First-principles data

We ran PET-OMat-S (machine-learned potential) on AcNaTe2 (#166) and found that its volume is 37 Å^3/atom.